Simulation summary

| formula | space group | case | functional | result |
|---|---|---|---|---|
| HfZrSi2 | P21/m | - | PBE | volume 17.5 Å³/atom |
| L12 Fe3Ni | Pm-3m | (111) surface, 8.0 Å film | PET-OMat-S (machine-learned potential) | surface energy 2.24 J/m2 |
| Cs2Cd2I5Br | I4/mmm | - | LDA | shear modulus (Hill average) 12.19 GPa; Young's modulus (Hill average) 31.80 GPa; highest zone-centre vibration of the computed cell 151.6 cm⁻¹; Poisson's ratio (Hill average) 0.305; longitudinal speed of sound in a polycrystal 2.892 km/s; transverse speed of sound in a polycrystal 1.533 km/s |
| BrLi | - | (001) film, ca. 14 Å thick | r2SCAN | electron affinity 1.06 eV |